## Ag3Cu3NbTa (P4mm)
DFT (PBEsol) results
lowest optical phonon at the zone centre (negative if imaginary): 33.35 cm⁻¹

## SrMgPtGe2 (I-4m2)
HSE12 results
lowest optical phonon at the zone centre (negative if imaginary): 76.97 cm⁻¹